Computed values

At the B2GP-PLYP-D3(BJ)//ωB97X-D3(BJ) level, the gas-phase dissociative ionization e⁻ + CoF(iPr-amd) → CoF + iPr-amd⁺ (rearranged) + 2 e⁻ (iPr-amd: N,N'-diisopropylacetamidinato) (remark: not checked against measurements; a ground state's spin is unsure) shows a thermodynamic threshold (T = 0 K) of 9.80 eV.
At the rev-vdW-DF2//r²SCAN+rVV10 level, HCl/a-InGaZnO4 (coverage 3.4 nm⁻², clean starting surface) (1.16 nm² slab cell) (remark: a rebuilt layer, which a real surface needn't reach; one patch of a glass that a learned potential made) shows a ΔE_vac vs. the unmodified surface (referenced to the potential deep in the slab) of -0.31 eV.